First-principles data

Calculations on a nearest-neighbor In_{Ga}–V_{O} pair in beta-gallium oxide [C2/m, #12] with r2SCAN yield a (0/2+) charge transition level above the VBM of 1.66 eV.